First-principles data

rSCAN run on BiSbTe3, sheet, +1.5% biaxial strain in its plane finished: direction-averaged hole mass m_h (harmonic mean) = 0.630 m0
DFT-PBE run on In3Al2As4Bi (R3m) finished: theoretical density = 5.210 g/cm3, mean nearest-neighbour distance = 2.614 Å, lattice parameter a = 4.315 Å, cell length c = 53.79 Å, average Bi-site bond length (4 nearest neighbors) = 2.828 Å
HSE06@PBE run on ordered W0.25Mo0.75S3 (Pm) finished: computed minimum vertical band gap = 1.877 eV
DFT-PBEsol run on ordered Si0.5Ge0.5 (R3m), biaxially strained by +0.8% in the (0001) plane finished: cell volume per atom = 21.7 Å3/atom